Calculated properties

* Al₃InPAs₃ in Pm: PET-OMAD-S (machine-learned potential) enthalpy of formation -0.4 eV atom⁻¹
* β-Sn3N4 in P63/m: GGA-PBE (remark: doubtful: the gap is so narrow that the bands may be inverted) mh* (harmonic average over directions) 3.193 m_e
* CuIr in P4/mmm, keeping the NiCu lattice: SCAN density of electronic states g(E) within roughly 0.2 eV on either side of the Fermi level 1.045 states/eV per atom, mean magnitude of the group velocity on the Fermi surface 4.705 10⁵ m/s
* NiPd₂Co in Cm: SevenNet-l3i5 (machine-learned potential) arithmetic mean of the Voigt and Reuss shear moduli 58.96 GPa, VRH-averaged elastic modulus E 159.7 GPa, Poisson's ratio (Voigt–Reuss–Hill average) 0.354, longitudinal wave velocity of the polycrystalline aggregate 5.041 km s⁻¹, transverse acoustic velocity vT in polycrystalline form 2.397 km s⁻¹, Debye temperature ΘD from the average sound velocity 338.2 K
* NiFeAs₂O₈ in Pc: r²SCAN largest local spin magnetic moment μ_spin 4.070 Bohr magnetons
* CoAg in R-3m: GGA-PBE net magnetic moment μ 0.9 μ_B/atom
* wurtzite BeO in P6₃mc, ε_biax = +2.4% in the (10-10) plane: r²SCAN (remark: without LO-TO splitting) maximum zone-center phonon frequency (no LO-TO splitting) 868 cm-1; vs lab value: unstrained BeO (bromellite, P63mc): highest zone-centre phonon 1097 cm⁻¹ (Raman)
* SbNbC₂, atomically thin sheet, keeping the SbVC₂ lattice: HSEsol computed Eg 1.1 eV
* WSbI in P-6m2, at 1.5 GPa: rev-vdW-DF2 density of electronic states g(E) within roughly 0.2 eV on either side of the Fermi level 0.904 states/eV per atom
* Ge₃C in P6₃mc, ε_biax = +1.5% in the (0001) plane: GGA-PBE density of electronic states g(E) within roughly 0.2 eV on either side of the Fermi level 0.147 states/eV per atom, strain energy 3.809 meV atom⁻¹, mean in-plane normal stress in the tension-positive convention 2.514 GPa
* Sn₃Cd₃Cu₂O₈ in C2: SevenNet-0+D3(BJ) (machine-learned potential) (remark: doubtful: it relaxed to a cell whose proportions differ from the given one's by over 8%; without LO-TO splitting) maximum zone-center phonon frequency (no LO-TO splitting) 598 cm-1
* Sc₃Y₂N₅ in R-3m: PET-OMAD-S (machine-learned potential) arithmetic mean of the Voigt and Reuss shear moduli 144.4 GPa, VRH-averaged elastic modulus E 343.5 GPa, C11 374.1 GPa, C12 94.94 GPa, C13 84.61 GPa, C33 384.6 GPa
* Sc₇YN₈ in P4/mmm: PET-OMat-S (machine-learned potential) atomic volume 12 Å^3/atom
* YReRh2Si2 in Cmmm: GGA-PBE atomic volume 16 Å^3/atom
* Zn₂SSe in P6₃mc, ε_biax = +2% in the (0001) plane: HSE06@PBE computed Eg 2.3 eV
* H₄NF phase I, ε_biax = +0.5% in the (0001) plane: LDA strain energy 0.045 meV atom⁻¹, mean in-plane normal stress in the tension-positive convention 0.202 GPa